First-principles data

rhombohedral Cd<sub>17</sub>K<sub>2</sub> (R-3m, rhombohedral) | DFT (PBEsol) | density: 7.48 g/cm^3 | electronic DOS g(E<sub>F</sub>): 0.35 per eV per atom
rhombohedral Zn<sub>14</sub>Cu<sub>3</sub>Ca<sub>2</sub> (R-3m, rhombohedral) | DFT (r2SCAN) | density: 6.80 g/cm^3 | energy relative to competing phases: -4 meV per atom | E<sub>coh</sub> per atom: 2.15 eV per atom | electronic DOS g(E<sub>F</sub>): 0.31 per eV per atom
rhombohedral Th<sub>3</sub>CaC<sub>6</sub> (R3c, rhombohedral) | DFT (r2SCAN) | formation energy per atom: -0.3 eV per atom
orthorhombic WAuCuTe<sub>4</sub> (Ama2, orthorhombic) | DFT (r2SCAN) | net magnetic moment μ: 0.0 Bohr magnetons per atom